Computed values

When B trapped at a vacancy of Si in Ni2Si (space group Pnma) (B next to 9 Ni) is calculated with RPBE on rescaled r2SCAN geometries (remark: not checked against measurements), the interstitial B–vacancy binding energy without zero-point correction (positive = attractive) is 2.57 eV and the energy released when the vacancy captures an interstitial B atom (positive if exothermic, with r²SCAN zero-point correction) is 2.62 eV.
We ran r2SCAN+rVV10 on rescaled r2SCAN geometries on the bound B–vacancy pair, with the vacancy on the N site, in Ti2CN (space group I41/amd, tetragonal) (B next to 6 Ti, one C atom moved from its own site to a site of N) (remark: not checked against measurements) and found that its interstitial B–vacancy binding energy without zero-point correction (positive = attractive) is 3.91 eV and its energy released when the vacancy captures an interstitial B atom (positive if exothermic, with r²SCAN zero-point correction) is 3.93 eV.
When the bound B–vacancy pair, with the vacancy on the Al site, in TiAlN2 (space group I41/amd, tetragonal) (B next to 3 N, one Ti atom moved from its own site to a site of Al) is calculated with PBEsol on rescaled r2SCAN geometries (remark: not checked against measurements; the lone vacancy reconstructs, with one Ti atom moved from its own site to a site of Al), the interstitial B–vacancy binding energy without zero-point correction (positive = attractive) is 4.16 eV and the energy released when the vacancy captures an interstitial B atom (positive if exothermic, with r²SCAN zero-point correction) is 4.18 eV.
We ran PBEsol on rescaled r2SCAN geometries on B trapped at a vacancy of Si in TiSi2 (space group Cmcm) (the lowest of the inequivalent Si sites, B next to 2 Si and 6 Ti) (remark: not checked against measurements) and found that its interstitial B–vacancy binding energy without zero-point correction (positive = attractive) is 2.86 eV and its energy released when the vacancy captures an interstitial B atom (positive if exothermic, with r²SCAN zero-point correction) is 2.91 eV.